DFT results

| Formula | Symmetry | System | Theory | Remark | Relaxed ΔW_sep per La atom (bulk-to-surface E_seg, negative if embrittling) [eV] | Relative change in relaxed work of separation with respect to the pure crystal [%] |
|---|---|---|---|---|---|---|
| Al | Fm-3m | cleavage through a sheet of La on Al sites in the (111) plane, 3.63 La per nm² or 1 per 4 primitive cells of the plane, neutral cell, cut between atomic planes 2.30 Å apart | r2SCAN meta-GGA | this method missed its lab check; the guests by themselves already part the crystal | -1.51 | -46.4 |
| Cu | Fm-3m | cleavage through a sheet of La on Cu sites in the (111) plane, lanthanum sheet concentration 4.52/nm², equivalent to 1 in every 4 primitive planar cells, neutral supercell, split at an interlayer distance of 2.06 Å | r2SCAN meta-GGA | this method missed its lab check; the guests by themselves already part the crystal | -2.21 | -51.0 |